DFT results

Calculations on BaInSn4 (Immm, No. 71) with DFT (r2SCAN) yield an Im ε_inter at ħω = 0.5 eV of 90, an Im ε_inter at ħω = 0.75 eV of 75, an Im ε_inter at ħω = 1 eV of 47, an Im ε_inter at ħω = 1.25 eV of 35, an Im ε_inter at ħω = 1.5 eV of 30 and an Im ε_inter at ħω = 2 eV of 23.
Calculations on Na2AgAsO4 (Pmn21) with DFT (r2SCAN) yield a calculated VBM–CBM gap of 2.04 eV.